Crystal; Symmetry; Functional; CIELAB lightness L*; Colour parameter a*; b*; Chroma C*
Sc4AuGeC2; P-6m2; r2SCAN; 79; -3; 5; 6
vanadium platinum silicide (V6PtSi); Pm-3; r2SCAN; 85; 1; 4; 4